Calculated properties

interstitial hydrogen in amorphous InGaZnO₄ quenched at 3 K/ps, model 2 (168 atoms/cell)
functional: HSE06 + transition-state theory with r²SCAN prefactors
remark: a learned potential made the glass; the activation energy is too high, to judge by measurements
log10 D_0 (cm²/s), q = +1, 100–400 °C: -1.3